DFT results

Formula, System, Functional, Remark, Shortest Co-N distance from the solute [Å], Shortest Co-Cu distance from the solute [Å], Bader charge of the Co solute [e], Hirshfeld magnetic moment of the Co solute [μB], Voronoi volume of the Co solute [Å³]
cobalt at the coincidence-lattice interface between the (001) faces of Cu and TiN, "optimal segregation site, A = 0.83 nm² per solute, coincidence lattice of 13:9 surface meshes, azimuthal rotation 33.7°, TiN strained by 1.5% and 1.5%", r²SCAN, "an idealized interface, with no sites tried inside the TiN", 1.94, 2.42, 0.20, 1.68, 12.6